Computed values

Mn5SnCl12 in #12 / r²SCAN+U+rVV10 / energy above hull: 27 meV/atom / density: 3.16 g/cm³ / formation energy with spin-orbit coupling: -1.524 eV/atom
C10H4F2I2N2 in #15 / r²SCAN+rVV10 / mean Bader charge (C): 0.32 e / mean Bader charge (H): 0.08 e / mean Bader charge (N): -1.32 e / mean Bader charge (I): 0.23 e / mean Bader charge (F): -0.70 e
LiCa3Sb2H in #62 / r2SCAN meta-GGA / quadrupole coupling size (H): 0.0031 MHz / highest NQR line (H): 0.003 MHz
LaMg6In6 in Immm / r2SCAN meta-GGA / states at the Fermi level per eV per atom of its element (La 5d): 0.53 / states at the Fermi level per eV per atom of its element (La 4f): 0.17 / states at the Fermi level per eV per atom of its element (In 5s): 0.095 / states at the Fermi level per eV per atom of its element (In 5p): 0.37